DFT results

| Crystal | Space group | Functional | Enthalpy of mixing ΔH_mix from the I4/m end members Cu4Si and Cu4Sn [meV per atom] |
|---|---|---|---|
| ordered Cu4Sn0.5Si0.5 | P4/m | optB86b-vdW | 4.878 |